In$_6$N$_3$PAs$_2$ in P3m1
functional: r2SCAN
lattice constant a: 3.885 Å
lattice constant c: 38.73 Å
density: 5.981 g/cm³
mean distance to the nearest neighbour: 2.308 Å